Calculated properties

Ba2CaV2O8 [R-3m], on the lattice of Ba2SrV2O8; DD-r2SCANH; calculated energy gap 6.8 eV
CdRuPdIn [No. 216], lattice parameters set to MgRuPdIn values; HISS+SOC; calculated energy gap 0.0 eV
HfMoSi2C4 [No. 156], biaxial ε_∥ = -1%, (0001) plane; HSE03; calculated energy gap 0.0 eV
AlB2N2P [No. 119], uniaxially strained by +3% along [110], zero transverse strain; sX-LDA; calculated energy gap 1.7 eV
CuY2ScN [No. 123]; sX-LDA; calculated energy gap 0.0 eV
Hf5Ta3V4 [I4mm]; HSE06 hybrid DFT; calculated energy gap 0.0 eV
AuAlS2 [No. 166]; DFT-LDA; calculated energy gap 1.4 eV
ordered Ga0.75Al0.25Sb0.25As0.75 [No. 25]; HSE06 hybrid DFT; calculated energy gap 1.1 eV